Q: What does DFT (r2SCAN) give for trigonal CaYIn (space group P3m1, #156)?
A: The mean atomic volume is 29.5 A^3/atom.

Task: estimate the r2SCAN+rVV10 result for hexagonal Ba3SnN (space group P63/mmc, #194).
Answer: mean atomic volume 33.7 A^3/atom